Simulation summary

When orthorhombic Zr4AgCu (space group No. 65) is calculated with MACE-MPA-0 (machine-learned potential), the Hill shear modulus is 39.19 GPa, the E_VRH is 104.9 GPa, the Poisson's ratio (Hill) is 0.339, the polycrystalline longitudinal sound velocity is 4.713 km s⁻¹, the vt (polycrystal) is 2.328 km s⁻¹ and the Debye temperature ΘD from the average sound velocity is 284.2 K.
We ran r2SCAN on tetragonal Hg4ZnS5 (space group No. 119) (+0.5% uniaxial strain along [100]) and found that its ΔE vs. the undeformed cell is 0.095 meV/atom and its σ_uniaxial (tensile > 0) is 0.247 GPa.